DFT-PBEsol gives TaNbN (space group Pca21, No. 29) a theoretical band gap Eg of 0.00 eV.

DFT-r2SCAN gives NiHf2S4 (space group C2/m, No. 12) a density ρ of 7.16 g/cc, an energy relative to the most stable decomposition products of 106 meV atom⁻¹, a cohesive energy of 5.61 eV/atom and a density of states at the Fermi level of 0.20 per eV per atom.

DFT-HSE06 gives LiScSiO4 (space group Cmcm, No. 63) a theoretical min. direct gap of 5.37 eV.

Measurements on CaSe (Fm-3m) find a formation enthalpy of -368.2 kJ/mol, or -1.908 eV/atom (B1, 298.15 K). HSEsol predicts that NaCl-type CaSe has a heat of formation of -2.25 eV/atom.

r²SCAN+U gives BiFeIrO6 (space group P312, No. 149) a total magnetic moment per atom of 0.00 Bohr magnetons per atom.

DFT-PBE predicts that Ba2Ag2BiSb (space group P-6m2, No. 187) has a total magnetic moment per atom of 0.00 Bohr magnetons per atom.

r²SCAN+rVV10 gives NaCuTe (space group P63/mmc, No. 194) a B0 of 39 GPa.

DFT-r2SCAN predicts that Ag4SrCu2O8 (space group I4/mmm, No. 139) (remark: the magnetic order is undecided) has a max. atomic moment of 0.25 Bohr magnetons, a μ_0M_s of 0.05 T, an abs((N_↑ − N_↓)/(N_↑ + N_↓)) at EF of 6 % and an E(lowest non-FM order) − E(FM) of -2 meV per magnetic atom.

DFT-r2SCAN predicts that SrScCl5 (space group P-1, No. 2) has a density ρ of 2.55 g/cc, an energy relative to the most stable decomposition products of 34 meV atom⁻¹ and a cohesive energy of 4.34 eV/atom.

DFT-PBE gives Ta3Ir2Be7 (space group R-3m) a mean atomic volume of 12.0 Å3/atom.

DFT-r2SCAN gives LiCa4Ge2Si (space group I4/mcm, No. 140) a density ρ of 2.72 g/cc, an energy relative to the most stable decomposition products of 66 meV atom⁻¹, a cohesive energy of 3.37 eV/atom and a density of states at the Fermi level of 0.76 per eV per atom.

DFT-r2SCAN predicts that Li10Ti2Ag7 (space group I4/mmm, No. 139) has a theoretical band gap Eg of 0.00 eV.

Measurements on NaNbO3 (orthorhombic, Pbcm) find a density of 4.55 g/cm³. DFT-r2SCAN gives NaNbO3 (space group Pm-3m) a density ρ of 4.42 g/cc, an energy relative to the most stable decomposition products of 33 meV atom⁻¹ and a cohesive energy of 5.91 eV/atom.

r²SCAN+rVV10 predicts that Co5S4Br2 (space group P-4m2, No. 115) has a max. atomic moment of 2.28 Bohr magnetons, a μ_0M_s of 0.00 T and an E(lowest non-FM order) − E(FM) of -187 meV per magnetic atom.

r²SCAN+U gives MnFeO2 (space group Fdd2) a heat of formation of -1.66 eV/atom.

DFT-PBE predicts that KCrOF2 (space group P4/mmm, No. 123) has a heat of formation of -2.31 eV/atom.

r²SCAN+U+rVV10 predicts that alpha-MoCl5 has a total magnetic moment per atom of 0.17 Bohr magnetons per atom.

DFT-r2SCAN gives RbFeF3 (space group I4/mcm) a max. AM spin splitting of 0.03 eV, an average altermagnetic spin splitting of 0.009 eV and an energy of the lowest non-altermagnetic order relative to the lowest altermagnetic order of 11.6 meV per magnetic atom.

In the lab, IrSbTe (pyrite type, P213) shows a density of 11.2 g/cm³ (298 K, ordered, X-ray density). r²SCAN+rVV10 predicts that IrSbTe (space group Pmn21) (no spin) has a density ρ of 10.64 g/cc and a cohesive energy of 4.78 eV/atom.

DFT-r2SCAN gives Ac2ZrS5 (space group Pbam, No. 55) a total magnetic moment per atom of 0.00 Bohr magnetons per atom.

DFT-r2SCAN gives LuScAs2 (space group P-4m2, No. 115) a B0 of 58 GPa.

DFT-r2SCAN predicts that Cu2AuZn (space group P4/nmm, No. 129) has a heat of formation of -0.10 eV/atom.

DFT-r2SCAN predicts that Li5PbSn (space group R3m, No. 160) has a total magnetic moment per atom of 0.00 Bohr magnetons per atom.

DFT-r2SCAN predicts that CuAlS2 (space group F-43m) has a heat of formation of -0.84 eV/atom.

a learned potential, on a structure that the potential relaxed and DFT didn't gives Y13Rh4Sb9Te4 (space group R3, No. 146) a MLIP-relaxed volume (no DFT relaxation) of 26.97 Å3/atom, a MLFF formation energy E_form of the MLFF-optimised structure without DFT re-optimisation of -1.302 eV/atom and a ΔE_MLIP vs. competing phases (MLIP-relaxed, not DFT-relaxed) of 45 meV atom⁻¹.

DFT-r2SCAN gives RbAuS2 (space group Pmmm, No. 47) a total magnetic moment per atom of 0.00 Bohr magnetons per atom.

DFT-r2SCAN predicts that C15 CaIr2 (space group Fd-3m) has a total magnetic moment per atom of 0.15 Bohr magnetons per atom.

DFT-r2SCAN gives MnBeSi (space group Imm2) a B0 of 152 GPa.

DFT-r2SCAN predicts that LaYSi2O7 (space group C2) has a density ρ of 4.35 g/cc, an energy relative to the most stable decomposition products of 27 meV atom⁻¹ and a cohesive energy of 6.86 eV/atom.

DFT-PBE gives IrMoO4 (space group P-421m, No. 113) a density ρ of 8.69 g/cc, an energy relative to the most stable decomposition products of 188 meV atom⁻¹ and a cohesive energy of 5.67 eV/atom.

DFT-r2SCAN gives Y4Co4Ga (space group C2/m, No. 12) a heat of formation of -0.22 eV/atom.

Measurements on P4S5 (P21/m) find a density of 2.26 g/cm³ (β, single crystal, X-ray density, X-ray diffraction). r²SCAN+D4 gives beta-P4S5 a density ρ of 2.26 g/cc and an energy relative to the most stable decomposition products of 19 meV atom⁻¹.